r2SCAN gives NbW3Mo8(010) surface (space group Cmmm, #65) (14.1 Å film) an E_surf of 3.68 J m-2.

r2SCAN predicts that a neutral Hf-on-Ni antisite in HfRhNiSn (space group F-43m) (32-atom cell) has a mean outward NN displacement Δr around the defect of 0.094 angstrom and a maximum displacement of a host atom from its unrelaxed position of 0.111 angstrom.